VMnFeIr (F-43m) | r2SCAN meta-GGA | interband ε2 (3 eV): 20 | interband ε2 (5 eV): 10
NpIn3 (Pm-3m) | r2SCAN meta-GGA | interband ε2 (3 eV): 11 | interband ε2 (5 eV): 9.5
In₄PtPdBa₂ (Amm2, #38) | r2SCAN meta-GGA | interband ε2 (0.5 eV): 59 | interband ε2 (0.75 eV): 41 | interband ε2 (1 eV): 30 | interband ε2 (1.25 eV): 26 | interband ε2 (1.5 eV): 19 | interband ε2 (2 eV): 14
La₆CP₂Se₃ (C2/m, #12) | r2SCAN+rVV10 | interband ε2 (3 eV): 5.0 | interband ε2 (5 eV): 8.1
InIr₃Ti₂ (P4/mmm, #123) | r2SCAN meta-GGA | interband ε2 (0.5 eV): 54 | interband ε2 (0.75 eV): 40 | interband ε2 (1 eV): 24 | interband ε2 (1.25 eV): 25 | interband ε2 (1.5 eV): 25 | interband ε2 (2 eV): 23
Al₆Ag₃Ni (Pnnm, #58) | r2SCAN meta-GGA | interband ε2 (3 eV): 17 | interband ε2 (5 eV): 4.6
Zn₃Pd₁₂Ta (P4/mmm, #123) | r2SCAN meta-GGA | interband ε2 (3 eV): 14 | interband ε2 (5 eV): 5.7
SnGa₃Ir₄Sr₂ (P4̄m2, #115) | r2SCAN meta-GGA | interband ε2 (3 eV): 9.4 | interband ε2 (5 eV): 5.2
La2Pd4InSb3 (P-4m2) | r2SCAN meta-GGA | interband ε2 (3 eV): 9.7 | interband ε2 (5 eV): 7.8
PtRh₄Mg₅ (P4/mmm, #123) | r2SCAN meta-GGA | interband ε2 (3 eV): 8.0 | interband ε2 (5 eV): 5.8
InZn₃Ni₄ (R3̄m, #166) | r2SCAN meta-GGA | interband ε2 (3 eV): 4.9 | interband ε2 (5 eV): 6.2
Sn₂Mg₅ (Ibam, #72) | r2SCAN meta-GGA | interband ε2 (0.5 eV): 50 | interband ε2 (0.75 eV): 36 | interband ε2 (1 eV): 31 | interband ε2 (1.25 eV): 29 | interband ε2 (1.5 eV): 35 | interband ε2 (2 eV): 37
Zr₂PdSe₆ (C2/m, #12) | r2SCAN+rVV10 | interband ε2 (3 eV): 8.7 | interband ε2 (5 eV): 9.3
Ga₃Ni₂Fe (P4/mmm, #123) | r2SCAN meta-GGA | interband ε2 (3 eV): 10 | interband ε2 (5 eV): 11
CuPd₂Mn (I4/mmm, #139) | r2SCAN meta-GGA | interband ε2 (3 eV): 12 | interband ε2 (5 eV): 5.2
MgZrNiIr (F-43m) | r2SCAN meta-GGA | interband ε2 (3 eV): 15 | interband ε2 (5 eV): 11
Al₂Au₃Mg₃ (P6₃/mcm, #193) | r2SCAN meta-GGA | interband ε2 (0.5 eV): 127 | interband ε2 (0.75 eV): 69 | interband ε2 (1 eV): 59 | interband ε2 (1.25 eV): 43 | interband ε2 (1.5 eV): 35 | interband ε2 (2 eV): 20
Bi₄GaSr₂ (I4/mmm, #139) | r2SCAN+rVV10 | interband ε2 (0.5 eV): 47 | interband ε2 (0.75 eV): 31 | interband ε2 (1 eV): 25 | interband ε2 (1.25 eV): 22 | interband ε2 (1.5 eV): 20 | interband ε2 (2 eV): 14
SnBaSb (P6̄m2, #187) | r2SCAN+rVV10 | interband ε2 (3 eV): 10 | interband ε2 (5 eV): 5.9
SnNi₆Sb (Pmm2, #25) | r2SCAN meta-GGA | interband ε2 (3 eV): 7.4 | interband ε2 (5 eV): 8.6
InCuPd₄P (P4/mmm, #123) | r2SCAN meta-GGA | interband ε2 (0.5 eV): 31 | interband ε2 (0.75 eV): 42 | interband ε2 (1 eV): 32 | interband ε2 (1.25 eV): 27 | interband ε2 (1.5 eV): 21 | interband ε2 (2 eV): 19
IrRhSrAs₂ (I4̄m2, #119) | r2SCAN meta-GGA | interband ε2 (0.5 eV): 25 | interband ε2 (0.75 eV): 18 | interband ε2 (1 eV): 14 | interband ε2 (1.25 eV): 17 | interband ε2 (1.5 eV): 13 | interband ε2 (2 eV): 11
ZnRh₂B (R3m, #160) | r2SCAN meta-GGA | interband ε2 (0.5 eV): 26 | interband ε2 (0.75 eV): 17 | interband ε2 (1 eV): 16 | interband ε2 (1.25 eV): 16 | interband ε2 (1.5 eV): 14 | interband ε2 (2 eV): 11
MoW₅ (C2/m, #12) | r2SCAN meta-GGA | interband ε2 (3 eV): 21 | interband ε2 (5 eV): 22
Be₄PtLi (F4̄3m, #216) | r2SCAN meta-GGA | interband ε2 (3 eV): 11 | interband ε2 (5 eV): 7.3
Ga₂CrV₅ (I4/mmm, #139) | r2SCAN meta-GGA | interband ε2 (0.5 eV): 19 | interband ε2 (0.75 eV): 46 | interband ε2 (1 eV): 50 | interband ε2 (1.25 eV): 45 | interband ε2 (1.5 eV): 38 | interband ε2 (2 eV): 33
RuMoTi₂ (P4/mmm, #123) | r2SCAN meta-GGA | interband ε2 (3 eV): 22 | interband ε2 (5 eV): 14
Sn₄RuBa (I4/mcm, #140) | r2SCAN meta-GGA | interband ε2 (0.5 eV): 35 | interband ε2 (0.75 eV): 27 | interband ε2 (1 eV): 23 | interband ε2 (1.25 eV): 26 | interband ε2 (1.5 eV): 18 | interband ε2 (2 eV): 9.7
Mn₂WTi₃ (P4/mmm, #123) | r2SCAN meta-GGA | interband ε2 (3 eV): 16 | interband ε2 (5 eV): 11
Cu₂NiCa₂ (Immm, #71) | r2SCAN meta-GGA | interband ε2 (3 eV): 7.2 | interband ε2 (5 eV): 3.9
CoTi₃Hf₃Te₂ (P6̄2m, #189) | r2SCAN meta-GGA | interband ε2 (0.5 eV): 31 | interband ε2 (0.75 eV): 41 | interband ε2 (1 eV): 35 | interband ε2 (1.25 eV): 40 | interband ε2 (1.5 eV): 32 | interband ε2 (2 eV): 20
Ga₂Au₃Cu₂ (C2/m, #12) | r2SCAN meta-GGA | interband ε2 (3 eV): 9.2 | interband ε2 (5 eV): 5.8